Task: estimate the r²SCAN result for As4Cr3Ru in P2/m, No. 10.
Answer: magnetic moment 1.05 μB per atom